Calculated properties

free-standing HfO2 slab (parent phase: non-polar orthorhombic Pbcn, orientation: (111), cation layers: 5), indexed on a 4.9 × 5.7 × 5.2 Å cell, with 4 H2O taken up on each face per 48 Å² cell by r²SCAN+rVV10 (remark: not checked against measurements; some molecules are loosely bound and turn easily; sensitive to the arrangement of H; the k-mesh can miss a band edge) -> higher of the two faces' vacuum levels minus the valence band edge energy 7.27 eV, IE (lower-E_vac face) 6.85 eV, E_vac − E_CBM at the surface with the higher vacuum level 1.90 eV, χ (surface with lower E_vac) 1.48 eV, theoretical E_gap (counting any surface states) 5.37 eV
t-ZrO2 (001) slab in vacuum (P42/nmc, 6 cation layers), indexed on a 3.6 × 3.6 × 5.2 Å cell, at -1.5% biaxial strain, bare by one-shot HSE06 on r²SCAN+rVV10 orbitals and geometries (remark: not checked against measurements; the k-mesh can miss a band edge) -> ionisation energy (mean of both faces) 8.57 eV, E_vac − E_CBM averaged over both faces 3.28 eV, theoretical E_gap (counting any surface states) 5.29 eV
a free-standing (001) film of 6 cation layers cut from polar orthorhombic (Pca21) Hf0.5Zr0.5O2, polar axis c, Hf and Zr in alternate planes, with 2 H2O taken up on each face and 1 × (H⁺ taken off on the positive face and H⁺ added on the negative face) per 26 Å² cell by r²SCAN+rVV10 (remark: not checked against measurements; sensitive to the arrangement of H; the k-mesh can miss a band edge) -> IE (positive polar face) 6.00 eV, IE of the P⁻ face 5.46 eV, electron affinity of the positive polar surface 1.51 eV, χ (P⁻ surface) 0.96 eV, theoretical E_gap (counting any surface states) 4.50 eV